Calculated properties

## ZnCO3·5H2O (P1, No. 1)
the RPA on the volume (on r²SCAN's orbitals) results
volume in the random-phase approximation: 8.53 Å^3/atom

## Mn4Li4CN2S (Pnc2, No. 30)
HSE06 results
computed direct gap E_g^dir: 0.32 eV